DFT results

Formula, Symmetry, Theory, Formation energy [eV per atom]
ordered K₀.₅Li₀.₅TaO₃, "R32, rhombohedral", SevenNet-0 (machine-learned potential), -2.7